{"formula": "isolated slab with 6 metal-atom layers built from bulk P21/c ZrO2 in the (001) orientation", "case": "ε∥ = -1.5% (biaxial), no surface passivation", "xc": "HSE06 on r²SCAN+rVV10 geometries", "remark": "not checked against measurements; the k-mesh can miss a band edge", "mean IE of the two faces [eV]": 8.21, "average electron affinity (EA) of the top and bottom surfaces [eV]": 3.10, "calculated E_gap (counting any surface states) [eV]": 5.10}
{"formula": "isolated slab with 3 metal-atom layers built from bulk P21/c HfO2 in the (010) orientation", "case": "bare surfaces", "xc": "r²SCAN+rVV10", "remark": "the same calculation in HSE06 missed its lab check; it may have no barrier to the lower form; only metastable; the k-mesh can miss a band edge", "E_vac − E_VBM(bulk) averaged over both surfaces [eV]": 8.17}
{"formula": "a free-standing (101) film of 6 cation layers cut from polar orthorhombic (Pca21) Hf0.5Zr0.5O2", "case": "polar axis c, Hf and Zr in alternate planes, with 1 × (F⁻ added on the positive face and O replaced by F on the negative face) per 37 Å² cell", "xc": "HSE06 on r²SCAN+rVV10 geometries", "remark": "this method missed its lab check; the k-mesh can miss a band edge", "bulk-based ionization potential (IP) of the positive polar face [eV]": 8.03, "ionization energy from the bulk VBM at the negative polar surface [eV]": 8.32}